Simulation summary

In the lab, NaBiSe2 (NaCl type, disordered cations, Fm-3m) shows a density of 6.4 g/cm³ (powder, pycnometer). According to r2SCAN+rVV10, NaBiSe2 (No. 166) has a density of 6.13 g/cm^3, an energy relative to the most stable decomposition products of -77 meV per atom and a cohesive energy (E_coh) of 3.13 eV per atom.
Measurements on Bi4Te3 (R-3m) find a density of 8.45 g/cm³ (pilsenite). At the r2SCAN+D4 level, pilsenite (Bi4Te3) (No. 166) shows a density of 8.27 g/cm^3, an energy relative to the most stable decomposition products of -6 meV per atom and a density of states at the Fermi energy of 0.02 per eV per atom.
At the r2SCAN+rVV10 level, RaNbO3 (No. 221) shows a density of 8.64 g/cm^3, an energy relative to the most stable decomposition products of -24 meV per atom, a cohesive energy (E_coh) of 6.49 eV per atom and a density of states at the Fermi energy of 0.25 per eV per atom.
Measurements on Ta2O5 (phase not stated) find a cohesive energy of 7.16 eV per atom (atomization enthalpy at 298 K, from measured heats, thermochemical cycle). Measurements on Ta2O5 (rhombic) find a density of 8.2 g/cm³. According to r2SCAN+rVV10, Ta2O5 (Imma) has a density of 6.91 g/cm^3, an energy relative to the most stable decomposition products of 99 meV per atom and a cohesive energy (E_coh) of 7.45 eV per atom.
According to r2SCAN, Mn2NiPd5 (No. 65) has a density of 10.14 g/cm^3, an energy relative to the most stable decomposition products of 32 meV per atom, a cohesive energy (E_coh) of 4.27 eV per atom and a density of states at the Fermi energy of 0.64 per eV per atom.
According to r2SCAN+rVV10, LuAg3Sb2S6 (No. 146) has a density of 5.03 g/cm^3 and a cohesive energy (E_coh) of 3.79 eV per atom.
At the r2SCAN+rVV10 level, ordered Na0.5Li1.5CdIn2S5 (No. 4) shows a density of 3.66 g/cm^3, an energy relative to the most stable decomposition products of 20 meV per atom and a cohesive energy (E_coh) of 3.54 eV per atom.
At the r2SCAN level, MgTa2O6 (Pbcn) shows a density of 7.86 g/cm^3, an energy relative to the most stable decomposition products of -46 meV per atom and a cohesive energy (E_coh) of 6.96 eV per atom.
At the r2SCANh level, TlZn6Be6AuS14 (R3) shows a density of 4.29 g/cm^3.
According to r2SCAN, sulvanite-type copper tantalum telluride has a density of 6.91 g/cm^3, an energy relative to the most stable decomposition products of -92 meV per atom and a cohesive energy (E_coh) of 3.91 eV per atom.
At the r2SCAN level, Mg4Cd4Zn7GeSe16 (No. 82) shows a density of 4.75 g/cm^3, an energy relative to the most stable decomposition products of 49 meV per atom and a cohesive energy (E_coh) of 2.95 eV per atom.
According to r2SCAN, MgSeO4·2H2O (No. 146) has a density of 2.86 g/cm^3, an energy relative to the most stable decomposition products of 42 meV per atom and a cohesive energy (E_coh) of 3.84 eV per atom.